Compound & Symmetry & System & Method & Remark & Result & experimental value \\
\hline
Al₄GaInN₆ & P3m1 & - & HSE06 hybrid DFT & - & theoretical largest spacing between adjacent energy levels near the Fermi level 2.418 eV; theoretical HOMO-LUMO gap 2.418 eV & - \\
VNbTaHfC₄ & R3m & - & DFT (PBEsol) & - & mean atomic volume 10.7 Å3/atom & - \\
AlSc₂YN₄ & P2/m & - & DFT (PBE) & - & directionally averaged hole effective mass (harmonic mean) 0.333 m_0 & - \\
ordered Al₀.₇₅In₀.₂₅P & P4̄3m & neutral interstitial phosphorus, 32 atoms per supercell, pure elements as reference & PBE+D3(BJ) & doubtful: it includes the strain energy of another functional's geometry & formation enthalpy 3.36 eV & - \\
YLuLa₂O₆ & Pm & neutral oxygen vacancy (next to 1 La, 2 Lu and 1 Y), periodic cell with 30 atoms & DFT (PBEsol) & - & average outward breathing displacement of the defect's nearest neighbours 0.004 angstrom; largest atomic shift in the host crystal 0.096 angstrom & - \\
Ga₂InSb₃ & I4̄m2 & (100) slab, 8.9 Å thick film & SCAN & - & E_vac − E_VBM 4.60 eV & - \\
GaInMgO₄ & Imma & - & SevenNet-l3i5 (machine-learned potential) & - & bulk modulus B 143 GPa & - \\
ordered Sc₀.₅Al₀.₅N & P4/mmm & neutral nitrogen vacancy (next to 2 Al and 4 Sc), 32 atoms per supercell, pure elements as reference & r2SCAN meta-GGA & - & formation enthalpy 4.17 eV & - \\
Al3As2Sb & I-4m2 & neutral Al vacancy (next to 4 As), 54-atom cell, from the pure elements & DFT (PBE) & doubtful & formation enthalpy 3.42 eV & - \\
ordered W₀.₅Mo₀.₅Si₂ & Cmmm & (010) slab, 15.7 Å thick film & DFT (PBEsol) & - & workfunction 4.44 eV & - \\
VWO₄ & Cmmm & (100) slab, 10.0 Å thick film & DFT (PBE) & doubtful & largest single-site spin moment (m_max) 1.399 μB & - \\
L12 Ni₃Ti & Pm3̄m & (111) slab, 6.2 Å thick film & r²SCAN+rVV10 & doubtful: it includes the strain energy of another functional's geometry & specific surface energy 2.70 J/m² & - \\
Bi₄CdCaO₁₂ & Pm & neutral bismuth vacancy (site 1 of 2), periodic cell with 36 atoms & WC & - & total spin magnetic moment of the cell 5 μB; largest single-site spin moment (m_max) 0.652 μB & - \\
ordered In₀.₅Ga₀.₅Se & P3m1 & neutral gallium-on-indium antisite defect (site 3 of 3), 36 atoms per supercell, pure elements as reference & rev-vdW-DF2 & - & formation enthalpy -0.25 eV & - \\
Ge₃Si₂C₃ & P3m1 & - & DFT (PBE) & - & a-axis lattice constant 3.297 angstrom; cell parameter along the c axis 11.78 angstrom & - \\
GaIn₂As₃ & P3m1 & (112̄0) slab, 6.4 Å thick film & r²SCAN+D3(BJ) & - & E_vac − E_VBM 5.20 eV & - \\
MoVC & I4̄m2 & (100) slab, 6.2 Å thick film & DFT (PBEsol) & - & workfunction 4.42 eV & - \\
orthorhombic tridymite (SiO2) & C2221 & (110) surface, 13.2 Å film & HSE06@PBE & - & E_vac − E_VBM 7.89 eV & SiO2 (amorphous): ionisation energy 9.4 eV \\
Mn₂BaAs₂ & I4/mmm & neutral barium vacancy, periodic cell with 25 atoms & r²SCAN+rVV10 & - & D(E) averaged from about 0.4 eV below to about 0.4 eV above E_F 0.324 states/eV per atom; total spin magnetic moment of the cell 0.000 μB; largest single-site spin moment (m_max) 3.572 μB & - \\
NbTaO₅ & C2/m & - & DFT (PBEsol) & - & mean atomic volume 13.8 Å3/atom & - \\
GeSi8C3 & P3m1 & neutral Si vacancy (site 8 of 8), 36-atom cell & DFT (PBEsol) & - & average outward breathing displacement of the defect's nearest neighbours -0.428 angstrom; largest atomic shift in the host crystal 0.486 angstrom & - \\
In4AlAs5 & I-4m2 & - & PET-OMat-S+D3(BJ) (machine-learned potential) & - & isotropic shear modulus μ (Hill approximation) 27.36 GPa; Young's modulus E in the Hill approximation 70.71 GPa; single-crystal elastic constant C11 99.18 GPa; single-crystal elastic constant C12 25.68 GPa; single-crystal elastic constant C13 45.18 GPa; single-crystal elastic constant C33 80.27 GPa & - \\
NbO & Pm3̄m & (110) slab, 13.8 Å thick film & SevenNet-0 (machine-learned potential) & - & specific surface energy 1.56 J/m² & - \\
ordered Sc₀.₇₅Al₀.₂₅N & Pm3̄m & - & PET-MAD-S 1.6 (machine-learned potential) & - & bulk modulus B 214 GPa & - \\